Calculated properties

the reaction 2 Ni(acac)2(g) + 7/2 [Al(N(CH3)2)3]2(g) + 13/2 H2(g) → Ni2Al3(s) + 4 Al(N(CH3)2)2(acac)(g) + 13 HN(CH3)2(g) (acac: acetylacetonate) was studied in ωB97M-V with measured sublimation enthalpies and rev-vdW-DF2's formation energy of the solid (remark: this method missed its lab check), where its reaction enthalpy at 298 K equals -0.62 eV. Within PBE0-D3(BJ)//ωB97X-D3(BJ), the gas-phase ligand exchange HfH2(CH3O)2 + SiH4 → HfH3(CH3O) + SiH3OCH3 (remark: not checked against measurements) is found to have a reaction enthalpy at 298 K of 123.7 kJ/mol. Within r2SCAN+rVV10, sphalerite-structure GaN:(Ca,Sn) with 16.7 at.% Ca and 16.7 at.% Sn relative to all cations (unstressed, disorder represented by a single Ga₃₂Ca₈Sn₈N₄₈ quasirandom cell) is found to have an effective coordination number of Ga of 3.9, a mean bond length of Ga of 1.961 Å, an effective coordination number of Sn of 4.0, a mean bond length of Sn of 2.069 Å, an effective coordination number of Ca of 4.0 and a mean bond length of Ca of 2.267 Å. A Be substitutional on B complexed with a N-on-B antisite (Be(B)–N(B)) in h-BN (at the measured lattice, charge 0, spin 1/2, about Cs symmetry, nucleus: N with 3 N at 1.34 to 1.40 Å, part of the defect and with the most spin) was studied in HSE06, where its isotropic ¹⁴N hyperfine coupling a equals 36.7 MHz, its axial ¹⁴N hyperfine coupling b (A∥ = a + 2b) equals 31.4 MHz, its quadrupole coupling eQVzz/h of ¹⁴N equals -5.76 MHz, its field-gradient asymmetry η equals 0.19, its net spin on the atom (in its Voronoi cell) equals 0.452 electrons and its net s spin on the atom (in its PAW sphere) equals 0.019 electrons. Within RPBE//r2SCAN+rVV10, the etch step ClF3(g) → ClF2 (on 1 Al and 1 O) + F (on 1 Al) (ClF3 breaking its Cl-F bond) on bare surface of noncrystalline Al₂O₃ (A_cell = 1.11 nm²) (remark: not checked against measurements; a lower product lies off this path; one patch of a glass that a learned potential made) is found to have a reaction energy (from the separated reactants to the product) of -2.72 eV. Y on La's site next to interstitial O in hexagonal La2O3 (P-3m1) (charge -1, spin 1/2, about Cs symmetry, nucleus: La with 8 O at 2.37 to 3.21 Å, 2.39 Å from the atom with the most spin, mean of 2 alike) was studied in PBEsol on HSE06 geometries (remark: this charge is never the stable one), where its net spin on the atom (in its Voronoi cell) equals -0.007 electrons. gaseous SiH(SiH3)2 (name: hydridobis(silyl)silicon) was studied in binary-encounter-Bethe (BEB) theory on Hartree-Fock orbitals with an ωB97M-V threshold (remark: this method missed its lab check), where its peak total electron-impact ionization cross section equals 12.9 Å². a bilayer of PtSSe (Se-Pt-S from the bottom) on PtS2 in AbC BcA stacking (sites lettered from the bottom, anions in capitals, strained to a common lattice) was studied in optB86b-vdW (remark: not checked against measurements; sensitive to the choice of valence shells), where its energy relative to AbC AbC stacking equals 29.13 meV per unit cell and its interlayer spacing between the facing atomic planes equals 3.050 Å. Mn on Ta's site in Ta3N5 (Cmcm) (on the 8f site with 6 N neighbours at a mean 2.09 Å) was studied in DD-RSH-CAM (remark: a lower state may be missing; this method missed its lab check on levels), where its emission width at 300 K (electron capture at charge -1) equals 0.56 eV. A Sn substitutional on Ga complexed with an interstitial H atom (Sn(Ga)–Hᵢ) in GaN (spin state with total moment 0 μB for defect charge +2 and 1 μB for defect charge +1, metastable form of the defect at charge +2) was studied in HISS (remark: one charge is never the lowest (negative U); the pair isn't bound at some charges), where its mass-weighted displacement ΔQ between the charge states (+2/+1) equals 4.69 amu^½ Å and its largest displacement of an atom between the charge states (+2/+1) equals 0.96 Å. Within r2SCAN molecular dynamics, one impact of a neutral 5 eV H atom on (100) surface of silicon, initially bare with p(2×2) buckled dimers, after addition of 10.2 chlorine atoms per square nanometer (θ = 0°, impact point 0.1 Å from the uppermost Si atom, impact parameter 1.85 Å to an Cl at +1.0 Å and 0.10 Å to an Si at 0 Å relative to the top, T_s = 0 K) (remark: one trajectory, not a mean) is found to have a greatest depth of the H (below the host's highest atom, negative above it) of -1.06 Å, a closest approach of the projectile to any Cl atom of 1.88 Å, a closest approach of the projectile to any Si atom of 1.07 Å, a greatest recoil energy of any of the slab's Si atoms of 0.38 eV and a greatest recoil energy of any of the slab's Cl atoms of 0.08 eV. Within r2SCAN+rVV10, a zero-bias MIM junction of FE HfO₂(001) (Pca2_1) with W(110) on both sides (8 cation planes thick, bcc W strained to fit the film, abrupt single-domain model, polarization counted from cubic fluorite, with 1/2 O removed and 1/2 N added for each outermost cation at its top interface, polarized away from the top interface, planes counted from the interface that the polarization points away from) (remark: not checked against measurements) is found to have a density of states at the Fermi level in cation plane 1 of 0.088 per eV per cation, a density of states at the Fermi level in cation plane 2 of 0.0035 per eV per cation, a density of states at the Fermi level in cation plane 3 of 0.00028 per eV per cation, a density of states at the Fermi level in cation plane 4 of 2.1e-05 per eV per cation, a density of states at the Fermi level in cation plane 5 of 5.3e-05 per eV per cation and a density of states at the Fermi level in cation plane 6 of 0.00062 per eV per cation. Within ωB97X-D3(BJ), gaseous CoCp(py)⁻ (doublet, anion of: (cyclopentadienyl)(pyridine)cobalt) is found to have a Hirshfeld charge on the Co atom of 0.08 e, a Hirshfeld charge on the cyclopentadienyl ligand of -0.50 e, a Hirshfeld charge on the pyridine ligand of -0.58 e, a Hirshfeld spin population on the Co atom of 1.80, a Hirshfeld spin population on the cyclopentadienyl ligand of 0.07 and a Hirshfeld spin population on the pyridine ligand of -0.88. A C substitutional on O complexed with a Sn substitutional on Hf (C(O)–Sn(Hf)) in baddeleyite-type HfO₂ (ground-state configuration in each charge state) was studied in HSE06 (remark: its two charges lie on unlike sites or axes; not checked against measurements), where its transition level above valence band (+2/-2) equals 3.01 eV, its pressure coefficient of the transition level's height above the valence band (+2/-2) equals 4 meV/GPa and its pressure coefficient of the transition level's depth below the conduction band (+2/-2) equals -4 meV/GPa. Hf(NH)F2 adsorbed on Hf/N-terminated HfN(100) was studied in rev-vdW-DF2, where its shortest bond from adsorbate Hf to surface N equals 2.28 Å, its shortest bond from adsorbate Hf to surface Hf equals 3.17 Å, its shortest bond from adsorbate F to surface Hf equals 2.17 Å, its shortest bond from adsorbate N to surface Hf equals 2.10 Å, its longest Hf-F bond length within the adsorbate equals 2.09 Å and its Hf-N bond length within the adsorbate equals 1.99 Å. Zn-doped 4H-SiC (P6₃mc, 1.3×10²¹ cm⁻³, 2.78% of C sites substituted) (neutral dopants periodically arranged on hexagonal sites (4 Si neighbors, symmetry 3m), undoped lattice constants from r2SCAN, SOC omitted) was studied in r2SCAN (remark: not checked against measurements; another form is close in energy, and other methods may prefer it), where its shift of the valence band edge on doping (aligned at the host's cores) equals -0.151 eV, its spectral weight kept by the valence band edge equals 81 %, its share of the valence band edge on Zn equals 0.7 %, its shift of the conduction band edge on doping (aligned at the host's cores) equals 0.070 eV, its spectral weight kept by the conduction band edge equals 91 % and its share of the conduction band edge on Zn equals 4.9 %. the step Rh(acac)3* → Rh(CH₃C(O)CHC(CH₂)O)(acac)2* + H* on the (211) face of rhodium precovered by 1.1 acetylacetonate adsorbates per nm² (1.78 nm² cell, acac: acetylacetonate) was studied in harmonic transition-state theory on rev-vdW-DF2 (remark: this method missed its lab check on clean surfaces' barriers; the barrier may be too high, as the path starts above the reactants' lowest state; may be too fast, as any rise to the separated fragments isn't counted), where its log10 of the forward rate constant in s⁻¹ (200 °C) equals 5.6, its log10 of the forward rate constant in s⁻¹ (300 °C) equals 6.6 and its log10 of the forward rate constant in s⁻¹ (400 °C) equals 7.4. An O atom (bonded to 4 In; 3.95 Å from the defect) at interstitial H (charge +1; as a hydroxyl; nearest metals Ga at 2.3 Å, In at 2.6 Å, In at 2.8 Å, Ga at 3.1 Å and In at 3.2 Å) in In-Ga-Zn oxide (amorphous, 2:1:1 metal atomic ratio) was studied in r2SCAN (remark: such values missed their lab check; a learned potential made the glass; includes a lasting rearrangement of the glass), where its quadrupole coupling C_Q of ¹⁷O equals -1.39 MHz and its field-gradient asymmetry η equals 0.39. Within PBEsol ΔSCF on r2SCAN+rVV10 geometries, a C atom (bonded to H, 2 C and Mg, and to Ta of the surface; C-C 1.57 to 1.63 Å, C-Mg 2.20 Å, C-surface Ta 2.38 Å; one of 2 alike) of intact adsorbed MgCp2 on adsorbate-free cubic-phase TaN(100) with structural distortion (coverage 0.65 × 10¹⁴ cm⁻²) (remark: not checked against measurements; the thin slab distorts; the surface is metastable, as it has a lower form; partly dissociated, with a bond stretched by over 18%; the slab is probably too thin, so it may be 0.4 eV off) is found to have a core-level C 1s binding-energy shift (relative to C bonded to H, 2 C and Mg in gaseous MgCp2, after adding the adsorbate-free surface's work function) of -2.28 eV. Within optB86b-vdW on r2SCAN geometries, Cd impurity in TiSi (Pnma) (element-rich limits at μ_i = μ_i(pure element) or where a vacancy formation energy reaches zero, other compounds neglected) (remark: the same calculation in r2SCAN missed its lab check; this route is in doubt) is found to have an equilibrium activation energy of diffusion by Si vacancies, from its most stable site (Ti-rich) of 4.10 eV and an equilibrium activation energy of diffusion by Si vacancies, from its most stable site (Si-rich) of 5.98 eV. Cl in-diffusion at Si/Ti-terminated Ti₅Si₃(0001) (Cl areal density 2.1 nm⁻², from the energetically preferred site in the top 2.15 Å to that 2.15–4.3 Å below the surface) was studied in BEEF-vdW on rescaled rev-vdW-DF2 geometries (remark: not checked against measurements; run without spin, though it may be magnetic), where its overall barrier (without zero-point energy) equals 2.93 eV. Within r2SCAN-D4//ωB97X-D3(BJ), the gas-phase proton-transfer reaction Ta(NH₂)₂Cl₃ + NH₃ → Ta(NH₂)₃Cl₂ + HCl (remark: the same calculation in ωB97M-V missed its lab check on transition metals' reaction enthalpies) is found to have a reaction enthalpy at 298 K of 59.9 kJ/mol. the second intermediate in the aqueous cleavage of the Si-N bond of Si(CH3)2(NH2)-NHSiH3 (a cluster model of SiCN) by HF with H3PO4 (3 further explicit waters, etchant at 1 mol/L, its parts already together, associative path; at this point: adduct) was studied in B3LYP-D4/C-PCM, where its Si-N distance (bond to the leaving group) equals 2.004 Å, its Si-F distance (new bond) equals 1.676 Å and its angle between the new bond and the bond to the leaving group equals 84 degrees. Mn on Ge's site in alpha-quartz GeO2 (P3121) was studied in r2SCAN, where its distance from the Mn atom to its nearest neighbour, O (charge +2) equals 1.65 Å, its displacement of the Mn atom from the lattice site (charge +2) equals 0.07 Å, its distance from the Mn atom to its nearest neighbour, O (charge +1) equals 1.69 Å, its displacement of the Mn atom from the lattice site (charge +1) equals 0.05 Å, its distance from the Mn atom to its nearest neighbour, O (charge 0) equals 1.76 Å and its displacement of the Mn atom from the lattice site (charge 0) equals 0.08 Å.